Calculated properties

compound, symmetry, system, functional, remark, result
cubic Ta, "Im-3m, No. 229", "randomly distributed substitutional Zr on Ta sites, 3.0 per 100 lattice sites", DFT (PBEsol), -, density of states at the Fermi level 1.3 states/(eV atom)
"substrate-free cubic CeO2 film (Fm-3m fluorite phase, (100) orientation, 6 cation layers)", -, with 1 × (O replaced by NH) on each face per 29 Å² cell, one-shot HSE06 on r²SCAN+rVV10 orbitals and geometries, not checked against measurements; sensitive to the arrangement of H; one-shot gaps come out too wide in this compound; the k-mesh can miss a band edge, "electron affinity (from the bulk band edge, mean of both faces) 2.97 eV"
hexagonal Pd2Si, "P-62m, No. 189", "Bi impurity, rich limits set by the pure elements or spontaneous vacancies, ignoring other compounds", RPBE on r²SCAN geometries, the same calculation in r2SCAN missed its lab check; this route is in doubt, "equilibrium activation energy of diffusion by Pd vacancies, from its most stable site (Pd-rich) 4.68 eV; equilibrium activation energy of diffusion by Pd vacancies, from its most stable site (Si-rich) 1.19 eV"
diamond cubic Si, "Fd-3m, No. 227", "nearest-neighbor Ga_Si–Te_Si pair, charge 0, spin 1/2, about C3v symmetry, nucleus: Te with 3 Si at 2.61 to 2.62 Å and 1 Ga at 2.72 Å, part of the defect, 2.61 Å from the atom with the most spin", hybrid DFT (HSE06), the cell is far too small for this state; sensitive to the k-mesh; the isotropic part lacks core polarization; in a test radical the isotropic part was over 25% off the all-electron value, principal ¹²⁵Te hyperfine value (smallest in size) -2281 MHz; principal ¹²⁵Te hyperfine value (middle in size) -2281 MHz; principal ¹²⁵Te hyperfine value (largest in size) -2368 MHz
zinc-blende GaP, "F-43m, No. 216", "nearest-neighbor Si_Ga–V_Ga pair, charge -2, Cs symmetry, local vibrational mode: the 4th highest of 4, mostly of atoms other than the defect's Si, in a phonon gap", DFT (r2SCAN), -, share of the mode's kinetic energy (on the defect's Si) 0.03; share of the mode's kinetic energy (on a P 2.30 Å from the defect's Si) 0.02
the aqueous cleavage of the Si-Si bond of SiH(SiH3)2-SiH3 (a cluster model of silicon) by HF, -, "1 further explicit water, etchant at 1 mol/L, associative path", PBE0-D3(BJ)/SMD//B3LYP-D4, this method missed its lab check; the change with temperature is unreliable, "log10 of the Eyring rate per bond in s⁻¹ (80 °C, 1 mol/L of etchant) -12.5"
α-cristobalite SiO2(101) slab bearing 4.9 NH2 per square nanometer of surface, -, "band of the antisymmetric N-H stretch of weakly hydrogen-bonded NH2 bonded to Si (2 modes per cell) at the reacting site after the step N-H* + HfCl4 → N-HfCl3* + HCl, 1.6 nm² cell", rev-vdW-DF2, not checked against measurements; one of several forms of this termination; the product may have lower forms, "infrared intensity (per cell, field normal to the surface) 8.5 km/mol"
HfZrO4, Pc, "Mg on Hf's site next to interstitial H, net spin 0 μB at charge +1 and 1 μB at charge 0", HISS, "one charge is never the lowest (negative U); one vibration describes it poorly; the host also self-traps holes; from an extrapolated curve; such barriers missed their lab check, and real ones can be far lower", Marcus capture barrier (hole capture at charge 0) 0.28 eV